| crystal | symmetry | theory | result |
|---|---|---|---|
| Tb3Ni13B2 | P6/mmm | r²SCAN | ρλ along the worst axis 21.4 ×10⁻¹⁶ Ω m² |
| Al2CoNb | P4/mmm | r²SCAN | DOS at EF 0.39 per eV per atom |